Calculated properties

Crystal	Space group	Case	Functional	Remark	Result
Sc-Al compound ScAl	Pm-3m, no. 221	one Ar atom captured by the Sc monovacancy	r2SCAN+rVV10 on rescaled r2SCAN geometries	not checked against measurements	common logarithm of the vacancy content per matrix atom that puts half of the Ar in Ar–vacancy complexes at 100 °C -51.1; common logarithm of the vacancy content per matrix atom that puts half of the Ar in Ar–vacancy complexes at 400 °C -28.5; common logarithm of the vacancy content per matrix atom that puts half of the Ar in Ar–vacancy complexes at 800 °C -18.0
interstitial Rh in amorphous GeSe2	-	charge 0, mean over cells' lowest sites	HSE06 on r2SCAN geometries	not checked against measurements; a learned potential made the glass; the guest binds to a flaw of the glass in some cells; an electronic state is unsure	solution energy (atomic Rh reference) -5.51 eV
bare Cu(100)	-	band of the antisymmetric C-H stretch of CH3 bonded to Si (6 modes per cell) at the reacting site after the step SiMe3(NMe2) → SiMe3* + NMe2*, 1.0 nm² cell	PBEsol	such values missed their lab check in r2SCAN+rVV10; the product may have lower forms	harmonic vibrational frequency (intensity-weighted average) 2992 cm^-1
TeO2 (amorphous)	-	reaction Te-O + NH3 → Te-NH2 + H-O of one molecule with one Te-O bond, lowest found in a search over such bonds	rev-vdW-DF2 on r2SCAN+rVV10 geometries	barely checked against measurements; a learned potential made the glass; probably about 0.2 eV too low, to judge by coupled cluster on molecules	ΔE‡ (relative to the separated gas molecule and glass) 0.74 eV
pre-reaction complex of the gas-phase protolysis GaF3 + CH3CH(CH3)OH → Ga(CH3CH(CH3)O)F2 + HF	-	singlet	ωB97X-D3(BJ)	-	separation of the hydrogen and fluorine atoms between which the reaction forms a bond 2.60 angstrom; Mayer bond index of the H-F bond that the reaction creates 0.00
amorphous indium-gallium oxide (1:2 In:Ga)	-	Ga atom (bonded to 5 O at 1.84 to 2.21 Å), defect-free, quenched sample 5	r2SCAN with semicore states	such values missed their lab check; a learned potential made the glass	NQCC C_Q for Ga-71 17.9 MHz
β-Si3N4(0001) functionalized with 6.0 NH2 and 6.0 NH per square nanometer	-	reaction N-H* + Al(NMe2)3 → N-Al(NMe2)2* + HNMe2 (first ligand exchange), 1.50 nm² cell	transition-state theory on rev-vdW-DF2//r2SCAN+rVV10	r2SCAN+rVV10 missed its lab check on barriers; the products lie above the transition state	log10 k for the surface reaction of the adsorbed reactant (k in s⁻¹, 100 °C) 6.3; log10 k for the surface reaction of the adsorbed reactant (k in s⁻¹, 200 °C) 7.5; log10 k for the surface reaction of the adsorbed reactant (k in s⁻¹, 300 °C) 8.4; log10 k for the surface reaction of the adsorbed reactant (k in s⁻¹, 400 °C) 9.0
amorphous gallium-zinc oxide (5:1 Ga:Zn)	-	Ga atom (bonded to 5 O; 3.93 Å from the defect) at an O vacancy (charge 0; the missing O was bonded to 3 Ga; nearest metals Ga at 1.5 Å, Ga at 1.7 Å, Ga at 2.4 Å, Ga at 3.1 Å and Ga at 3.4 Å)	HSE06 on r2SCAN geometries	such values missed their lab check; a learned potential made the glass	NQCC C_Q for Ga-71 -28.7 MHz
pre-reaction complex of the gas-phase protolysis HfI4 + (CH3)2NNH2 → Hf(CH3N(CH3)NH)I3 + HI	-	singlet	ωB97X-D3(BJ)	-	ΔS(298 K, 1 bar) relative to separated reactants -174.9 J/(mol K); Hirshfeld group charge Q of the atoms originating from the first reactant -0.38 e
the reaction Cu(CH3N(CH3)CH2C(CH3)O)* → Cu* + CH3N(CH3)CH2C(CH3)O* on Al/Cu-terminated θ-CuAl2(101)	-	-	r2SCAN+rVV10//rev-vdW-DF2	the same calculation in rev-vdW-DF2 missed its lab check; the saddle has no imaginary mode on a rigid slab; the barrier may be too low, as DFT didn't follow the whole path; an earlier saddle may be higher	activation energy (E_a) relative to the adsorbed reactant state 0.48 eV
the sublimation 1/3 Cu3(C9H15N2)3(s) → CuC9H15N2(g) (C9H15N2 has SMILES CC(C)c1cc(C(C)C)[n-]n1)	-	molecular crystal, space group P21/c, 4 formula units per primitive cell	PBE0-D4//rev-vdW-DF2	the same calculation in rev-vdW-DF2 missed its lab check on differences between like compounds	static energy of sublimation ΔE_sub, phonons and molecular vibrations excluded 346.3 kJ/mol; latent heat of sublimation at 298 K, estimated by subtracting 2RT from the static energy 341.3 kJ/mol
amorphous gallium-zinc oxide (1:1 Ga:Zn)	-	O atom (neighbours Ga at 1.92 Å (which has 4 O), Ga at 1.92 Å (4 O), Zn at 2.04 Å (5 O), Zn at 2.08 Å (4 O)), defect-free, quenched sample 3, 1 eV broadening, energy scale calibrated to ZnO's measured peak	r2SCAN with a full core hole	such values missed their lab check; a learned potential made the glass	O K-edge absorption onset at a cross section of 0.25 Mb 533.22 eV; intensity-weighted mean energy of the O K-edge absorption (528–548 eV) 538.58 eV; O K-edge XANES peak energy (peak 1 of 2) 534.9 eV; E_peak (O K-edge XAS, 2nd of 2 peaks) 537.7 eV
a 6-atom Zn cluster on monolayer MoS2	-	lowest form found, unreacted with the surface	PBEsol	the same calculation in r2SCAN+rVV10 missed its lab check; a larger cell may hold a lower, longer shape	average adatom–adatom binding energy per atom of the cluster, isolated-adatom reference (positive = attractive) 0.44 eV; dissociation energy for loss of one atom as an isolated adatom 0.75 eV; formation energy per atom with respect to bulk metal 0.98 eV; mean adsorption energy per atom relative to free atoms (positive = exothermic) 0.60 eV; reaction energy for dissociation into adsorbed fragments of 4 and 2 atoms 1.02 eV; reaction energy for dissociation into adsorbed fragments of 3 and 3 atoms 0.83 eV
first intermediate in the aqueous cleavage of the Mo-N bond of MoO2(OH)-NHMoO2OH (a cluster model of the oxidised surface of a nitride of Mo) by H2O2 (keeping its O-O bond)	-	3 further explicit waters, etchant at 1 mol/L, a path on which the metal first binds the new group; at this point: with the bond whole and a new group other than water on the metal	B3LYP-D4/C-PCM	-	Mo–N distance to the leaving group 2.202 angstrom
4H-CSi	-	magnesium–oxygen complex (Mg_Si–O_i), 4H polytype, charge -1, spin 1/2, on the quasi-cubic site of Si, about Cs symmetry, nucleus: Mg with 1 O at 1.94 Å and 4 C at 2.05 to 2.34 Å, part of the defect, 2.34 Å from the atom with the most spin	HSE06	the isotropic part lacks core polarization	²⁵Mg HFC principal component A_ii (smallest in magnitude) 2.03 MHz; intermediate-magnitude principal value of the ²⁵Mg hyperfine tensor 3.04 MHz; largest-magnitude principal value of the ²⁵Mg hyperfine tensor 3.08 MHz
clean (100)-oriented TiN surface	-	surface Ti atom (bonded to 5 N, and to Cl of the adsorbate; 0.1 Å below the adsorbate-free surface's top heavy atom; one of 4 alike) beside the adsorbed product of the step Si2Cl6 → SiCl3* + SiCl3* (SiCl3 = trichlorosilyl), coverage 0.86 per nm²	RPBE ΔSCF on r2SCAN+rVV10 geometries	its lab check passed, but had no case like this; the product may have lower forms	Ti 2p3/2 core-level shift with respect to the substrate line 0.18 eV
F-terminated amorphous SiO2 (4.1 F nm⁻²)	-	C atom (bonded to 2 H, N and C; one of 4 alike) of intact adsorbed Hf(NEtMe)4, coverage 0.69 per nm²	r2SCAN+rVV10	one small patch, and a learned potential made the glass; the surface is metastable, as it has a lower form	shortest C-H bond distance 1.09 angstrom; C-H bond length (max) 1.10 angstrom; bond distance R(C–N) 1.46 angstrom; bonded C–C distance 1.53 angstrom; vertical position with respect to the top non-H surface atom prior to adsorption 4.4 angstrom
amorphous indium-zinc oxide (5:1 In:Zn)	-	O atom (neighbours Zn at 1.96 Å (which has 4 O), In at 2.11 Å (5 O), In at 2.20 Å (4 O), In at 2.27 Å (6 O); 2.42 Å from the defect) at an O vacancy with one H 2.6 Å away (charge 0; as H on metal; the missing O was bonded to 3 In; the metals nearest to the vacant site are In at 2.0 Å, In at 2.1 Å, In at 2.3 Å, Zn at 3.3 Å and Zn at 3.3 Å)	r2SCAN	a learned potential made the glass; it may ionize in a larger cell; this form is never the stable one in HSE06	s-channel spin population in the atom's projector augmented-wave sphere 0.010 electrons; p contribution to the atom's net spin in its projector augmented-wave (PAW) sphere 0.065 electrons
single Hf atom on freestanding h-BN monolayer with a 21.8° tilt grain boundary of pentagon-heptagon (5-7) pairs containing N-N bonds	-	where it lands from above, in a periodic sheet of 96 atoms	r2SCAN+rVV10	the cell has a second, opposite boundary	E_HOMO − E_vac (atom side) -3.74 eV; bottom empty electronic level, measured from the vacuum level on the side where the atom sits -2.42 eV
bixbyite In2O3	-	substitutional nitrogen on the oxygen site, net spin 1 μB at charge +2 and 0 μB at charge +1	HISS	one charge is never the lowest (negative U); the host also self-traps holes; such values missed their lab check	luminescence band width at 0 K for capture of a hole by the defect with charge +1 0.51 eV
interstitial Ta in amorphous Al2O3	-	charge +2, Fermi level at mid-gap, mean over cells' lowest sites	r2SCAN+rVV10 on r2SCAN geometries	not checked against measurements; a learned potential made the glass	formation energy in the Ta-rich limit (bulk Ta reference) 1.64 eV; solution energy (atomic Ta reference) -6.66 eV
gaseous GaO(OH)	-	name: hydroxooxogallium	binary-encounter-Bethe (BEB) theory on G0W0 levels//ωB97X-D3(BJ)	not checked against measurements	k_ion (Maxwellian electrons, k_BT = 2 eV) 1.5e-16 m³/s; k_ion (Maxwellian electrons, k_BT = 3 eV) 1.3e-15 m³/s; k_ion (Maxwellian electrons, k_BT = 5 eV) 8.4e-15 m³/s; k_ion (Maxwellian electrons, k_BT = 10 eV) 4.4e-14 m³/s
the reaction N2H4* → 2 NH2* on Mo(321) precovered with 3.0 (CH3)3CN per nm²	-	1.67 nm² cell	RPBE//rev-vdW-DF2	the layer has a lower arrangement that the search missed; the layer rearranges into a higher form than its reference, and a lower one may exist; the search may have missed a lower arrangement of the layer; the clean surface's cell may differ in width	transition-state destabilization relative to the clean surface, both energies referenced to the gas (positive = less stable) 0.92 eV
amorphous multicomponent oxide with In, Ga and Zn cations in a mole ratio of 1:2:1	-	O atom (bonded to 2 In, 1 Ga and 1 Zn; 3.20 Å from the defect) at an O vacancy holding two H (charge +2; as one H on metal and a hydroxyl; the missing O was bonded to 1 In, 1 Ga and 1 Zn; nearest metals Zn at 1.9 Å, Ga at 2.1 Å, In at 2.9 Å, Ga at 3.3 Å and Ga at 3.3 Å)	r2SCAN	such values missed their lab check; a learned potential made the glass	¹⁷O quadrupolar coupling constant C_Q -3.53 MHz; EFG tensor asymmetry 0.52
GeSe (amorphous)	-	reaction Ge-Se + CH3OH → Ge-OCH3 + H-Se of one molecule with one Ge-Se bond, at one 2.58 Å bond picked as typical, with the attacked Ge bonded to 2 Se and 1 Ge, and the leaving Se to 3 Ge at angles of 92° and 93° to the bond	r2SCAN+rVV10	a learned potential made the glass; other bonds change too; includes a lasting rearrangement of the glass	ZPE correction to the TS energy (relative to the gas-phase molecule and the empty glass) -0.08 eV; zero-point contribution to the energy of reaction (referenced to the isolated molecule and pristine glass) -0.03 eV
the reaction Ir(MeCp)(chd)* → Ir(MeCp)* + chd* on Ir(211) precovered with 1.6 (MeCp) per nm²	-	1.82 nm² cell, chd: 1,3-cyclohexadiene	harmonic transition-state theory on r2SCAN+rVV10//rev-vdW-DF2	the same calculation in rev-vdW-DF2 missed its lab check on clean surfaces' barriers; may be too fast, as any rise to the separated fragments isn't counted	log10 of the probability of reaction per impinging gas molecule at 300 °C, provided the layer does not block it 0.0
interstitial O near the interface of SiO2 on Si(110)	-	3.2 Å into the amorphous SiO2 from interface 1, bonded to 2 Si at charge 0, bonded to 1 H + 1 Si at charge -2	HSE06	one site in one model	net spin magnetic moment in charge state 0 0.00 μB; d_min of the O atom (bond to Si, q = 0) 1.559 angstrom; IAO charge of the O atom, charge state 0 -0.89 e
O vacancy in the vicinity of the a-SiO2/a-Al2O3 interface	-	2.6 Å into the amorphous Al2O3 from interface 1	HSE06	one site in one model; a metastable level; the glass itself may hold the carrier; this method missed its lab check	(-1/-2) charge transition level above the a-Al2O3 VBM 4.93 eV
hydroxylated w-ZnO(0001) with a bridging OH coverage of 5.6 nm⁻²	-	surface Zn atom (bonded to 3 O, and to Cl of the adsorbate; 1.4 Å below the adsorbate-free surface's top heavy atom) beside reacted Cl2 (split into Cl (on Zn) and Cl (on O and Zn)), coverage 0.92 per nm²	HSE06 ΔSCF on r2SCAN+rVV10 geometries	its lab check passed, but had no case like this; the slab has an unscreened polarization field; the slab's own field lowers the top's lines by roughly 0.2 eV against the substrate's; its calibration, in a metal, may not carry over; other products may be lower	Zn 2p3/2 binding energy (referenced to the vacuum level of the adsorbate-free surface, calibrated to one measured line) 1024.54 eV
Si dangling bond (backed by three O) with added Br near the interface of SiO2 on Si0.75Ge0.25(001) strained to Si	-	3.6 Å into the amorphous SiO2 from interface 2	HSE06	one site in one model	net spin magnetic moment in charge state 0 0.00 μB; d_min of the Br atom (bond to Si, q = 0) 2.195 angstrom; IAO charge of the Br atom, charge state 0 -0.25 e
amorphous multicomponent oxide with In, Ga and Zn cations in a mole ratio of 1:3:6	-	Ga atom (bonded to 4 O; 2.90 Å from the defect) at an O vacancy holding one H (charge -1; as H on metal; the missing O was bonded to 1 In, 1 Ga and 2 Zn; nearest metals Zn at 1.9 Å, Zn at 2.0 Å, Ga at 2.0 Å, In at 2.2 Å and Zn at 2.8 Å)	LAK on r2SCAN geometries	such values missed their lab check; a learned potential made the glass; it may ionize in a larger cell; metals trap two of the electrons, and in HSE06 such forms are almost never as stable as charge +1	NQCC C_Q for Ga-71 12.8 MHz
Al2O3 on InGaZn4O7 (both amorphous)	-	Ga atom (bonded to 3 O at 1.88 to 2.06 Å and 1 Zn at 2.38 Å; 1.7 Å from the defect's centre; 2.2 Å into the amorphous InGaZn4O7 from the interface) at an O vacancy (charge 0; 1.0 Å into the amorphous InGaZn4O7 from the interface) in a stack	r2SCAN ΔSCF on HSE06 geometries	atoms' shifts narrowly missed their lab check; one small model of the interface; includes a wider rearrangement of the stack; atoms move off their sites	E_B − ⟨E_B⟩ for Ga 2p (average taken inside the amorphous InGaZn4O7 without the defect) -0.40 eV